compound; system; method; remark; result
the gas-phase reaction MoO2Br2 + SiCl(OSiH3)3 → MoO(OSi(OSiH3)3)Br2Cl; "second reactant: a molecular model of a chloride; surface modeled: silica"; r2SCAN-D4//ωB97X-D3(BJ); "not checked against measurements; another of the model's groups binds in the highest saddle, which may lie too low"; 298 K activation enthalpy for the singlet channel measured from the separated-reactant asymptote 66.0 kJ/mol
the gas-phase reaction Hf(OEt)4 → HfH(OEt)3 + MeCHO; -; r2SCAN-D4//ωB97M-V; "not checked against measurements; the saddle lies below the separated products"; single-step barrier height in enthalpy at 298 K 194.6 kJ/mol
gas-phase reaction SiBr(CH3)3 → Si(CH2)(CH3)2 + HBr; -; r2SCAN+rVV10//PBE0-D3(BJ); "the same calculation in ωB97M-V missed its lab check on main-group barriers; the saddle lies below the separated products"; activation enthalpy of an individual reaction step at 298 K 284.1 kJ/mol
the gas-phase addition MoO2I2 + HI → MoO(OH)I3; -; r2SCAN-D4//ωB97X-D3(BJ); "not checked against measurements; part of the path wasn't followed, so the barrier may be higher"; 298 K activation enthalpy for the singlet channel measured from the separated-reactant asymptote 41.1 kJ/mol
the gas-phase reaction Si(OCH3)3(CH2CH2CH3) + Si(O)(OSiH3)3 → Si(OCH3)3(CH2CH2CH2) + Si(OH)(OSiH3)3; "second reactant: a molecular model of a non-bridging oxygen, which is an Si-O radical; surface modeled: silica"; r2SCAN-D4//ωB97X-D3(BJ); not checked against measurements; 298 K activation enthalpy for the doublet channel measured from the separated-reactant asymptote -46.5 kJ/mol
reaction of Co(CH2CHCH2)(CO)3 with HCOOH to form Co(HCOO)(CO)3 and CH3CHCH2 in the gas phase; -; r2SCAN-D4//ωB97X-D3(BJ); the same calculation in ωB97M-V missed its lab check on activation energies; 298 K activation enthalpy for the singlet channel measured from the separated-reactant asymptote 106.6 kJ/mol
homogeneous gas reaction SiH(CH3)3 + SiH2 → CH3SiH2SiH(CH3)CH3 (bond insertion); -; ωB97M-V//ωB97X-D3(BJ); this method missed its lab check on activation energies; 298 K activation enthalpy for the singlet channel measured from the separated-reactant asymptote 43.6 kJ/mol
gas-phase reaction between ReCl5 and atomic H yielding ReCl4 and HCl by abstraction; -; CCSD(T)//ωB97X-D3(BJ); "the same calculation in ωB97M-V missed its lab check on activation energies; strong spin-orbit coupling is left out; its basis overbinds saddles with such heavy atoms, so the barrier is probably too low"; enthalpy of activation at 298 K relative to the separated reactants on the quartet path 39.8 kJ/mol